1. film of tetragonal CaO<sub>2</sub>(001) on scheelite-type HfGeO<sub>4</sub>(112), fit 2: r2SCAN+rVV10 with HSE06 band edges hole barrier from the film into the substrate 0.0951 eV, electron barrier from the substrate into the film -1.04 eV
2. P-3m1 MgO2H2(0001) on P63mc ZnO(10-10): r2SCAN+rVV10 with HSE06 band edges hole barrier from the film into the substrate -1.87 eV, electron barrier from the substrate into the film 2.15 eV
3. monolayer SnSe stacked on monolayer HfS<sub>3</sub>: HSE06 with r2SCAN's spin-orbit shift (remark: unreliable, as it has next to no gap) calculated E<sub>g</sub>(bottom layer) 1.94 eV, calculated E<sub>g</sub>(top layer) 1.51 eV
4. B<sub>2</sub>InO<sub>6</sub>Y in No. 148: G0W0 from r2SCAN calculated difference between the direct and fundamental G0W0 band gaps without excitonic effects 0.47 eV
5. P42/mnm GeO2(110) on R-3 Ba2BiSbO6(10-14): r2SCAN+rVV10 work of separation W<sub>sep</sub> 2.00 J m-2, shortest distance across the interface 1.81 Å, interface dipole Δ 1.84 eV
6. film of CrB-type NiB(010) on rhombohedral InGaZnO<sub>4</sub>(11-20): r2SCAN+rVV10 with HSE06 band edges (remark: this method failed a lab check: a barrier's change between two metals on one substrate) n-type barrier height 0.521 eV, p-type barrier height 2.47 eV
7. Cmc21 Si2N2O(100) on F-43m ZnTe(110): r2SCAN+rVV10 work of separation W<sub>sep</sub> 0.905 J m-2, shortest distance across the interface 1.84 Å, interface dipole Δ 0.749 eV
8. film of rhombohedral SrCN<sub>2</sub>(01-12) on hexagonal MoTe<sub>2</sub>(0001): r2SCAN+rVV10 with HSE06 band edges hole barrier from the film into the substrate -0.348 eV, electron barrier from the substrate into the film 2.85 eV
9. cubic BAs(110) covered by cubic TiPtGe(110): r2SCAN+rVV10 work of separation W<sub>sep</sub> 2.25 J m-2, shortest distance across the interface 2.19 Å, interface dipole Δ -0.845 eV
10. I-42d CuAlS2(110) on F-43m GaP(110): r2SCAN+rVV10 with HSE06 band edges hole barrier from the film into the substrate -0.603 eV, electron barrier from the substrate into the film 0.320 eV
11. monolayer phosphorene stacked on monolayer HfS<sub>3</sub>: HSE06 with r2SCAN's spin-orbit shift calculated E<sub>g</sub>(bottom layer) 1.94 eV, calculated E<sub>g</sub>(top layer) 1.55 eV
12. Pnma Nd2S3(101) on F-43m InP(110): r2SCAN+rVV10 with HSE06 band edges (remark: 4f levels left out) hole barrier from the film into the substrate -0.305 eV, electron barrier from the substrate into the film -0.258 eV